Computed values

- Cs2SrTa2O7 [I4/mmm, No. 139], (001) surface: r²SCAN+rVV10 specific surface energy 0.21 J m-2
- Na2HgSn2F12 [R-3, No. 148], (0001) surface: r²SCAN+rVV10 specific surface energy 0.59 J m-2
- TaAgAl [P2/m], (001) surface: r2SCAN meta-GGA specific surface energy 0.97 J m-2
- K2HgCd2Te4 [Ibam], (011) surface: r2SCAN meta-GGA specific surface energy 0.19 J m-2
- Ti3TaO2 [Cmcm], (010) surface: r2SCAN meta-GGA specific surface energy 1.81 J m-2
- GeSeF2 [Pna21], (001) surface: r2SCAN meta-GGA (remark: may be polar) specific surface energy 0.16 J m-2
- Ta2Co2GaSb [I-42d, No. 122], (101) surface, ISPIN = 1: r²SCAN+rVV10 specific surface energy 2.75 J m-2
- NaAgBeSiS4 [I-4, No. 82], (100) surface: r2SCAN meta-GGA specific surface energy 0.42 J m-2
- LiMnPO4 [Pnma, No. 62], (010) surface: r²SCAN+U specific surface energy 0.80 J m-2
- FeTi2N3 [P21/m], (001) surface: r2SCAN meta-GGA specific surface energy 1.23 J m-2
- Na2LaSb4O12Br [R-3, No. 148], (0001) surface: r²SCAN+rVV10 (remark: may be polar) specific surface energy 0.71 J m-2
- Cu4GeS4 [P2_1/c, No. 14], (101) surface: r2SCAN meta-GGA specific surface energy 0.44 J m-2
- GeSe2 [I212121], (011) surface: r²SCAN+rVV10 (remark: may be polar) specific surface energy 0.35 J m-2
- TaWTe [P4/nmm, No. 129], (001) surface: r²SCAN+rVV10 specific surface energy 0.29 J m-2
- Cs2PdTe2 [Pmmn, No. 59], (110) surface: r²SCAN+rVV10 specific surface energy 0.29 J m-2
- ZnSiAs2 [P-4m2, No. 115], (001) surface: r2SCAN meta-GGA (remark: may be polar) specific surface energy 1.61 J m-2
- Ag2HgGeTeS3 [Cm], (111) surface: r²SCAN+rVV10 specific surface energy 0.41 J m-2
- Cu2CdGe3S8 [C2, No. 5], (11-1) surface, alternative termination: r2SCAN meta-GGA (remark: may be polar) specific surface energy 0.37 J m-2
- MgCoSc2SbI4 [P3m1, No. 156], (01-13) surface, ISPIN = 1: r²SCAN+rVV10 (remark: may be polar) specific surface energy 0.60 J m-2
- NaNi2AlO6 [Pmm2], (010) surface, no spin: r²SCAN+U+rVV10 specific surface energy 0.26 J m-2
- YSc2Ge6SbTe12 [P-1], (10-1) surface: r2SCAN meta-GGA specific surface energy 0.22 J m-2
- ScV2N [P4/nmm, No. 129], (001) surface: r2SCAN meta-GGA specific surface energy 1.35 J m-2
- NaRh2H7 [Cmmm, No. 65], (010) surface, alternative termination: r2SCAN meta-GGA specific surface energy 0.75 J m-2
- Ni3IrAs4S4 [P1, No. 1], (010) surface, ISPIN = 1: r2SCAN meta-GGA specific surface energy 0.61 J m-2
- Sc3Ge6SbTe12 [P-1], (1-23) surface: r²SCAN+rVV10 specific surface energy 0.41 J m-2
- NiTlBi2 [Pnma, No. 62], (102) surface, ISPIN = 1: r2SCAN meta-GGA specific surface energy 0.20 J m-2
- Ag4PbMg13In2Te20 [I-4], (310) surface: r²SCAN+rVV10 (remark: may be polar) specific surface energy 0.46 J m-2
- La3WO6Cl3 [P6_3/m, No. 176], (10-10) surface: r2SCAN meta-GGA specific surface energy 0.51 J m-2
- Ca7NdAl4Ta4O24 [P1], (100) surface: r²SCAN+U (remark: may be polar) specific surface energy 1.34 J m-2
- K2Pt8P [Amm2, No. 38], (131) surface: r2SCAN meta-GGA specific surface energy 1.23 J m-2
- Rh2InGa [P4/mmm], (102) surface: r²SCAN+rVV10 specific surface energy 1.63 J m-2
- Ti2NbB4 [Imm2], (112) surface: r2SCAN meta-GGA specific surface energy 3.14 J m-2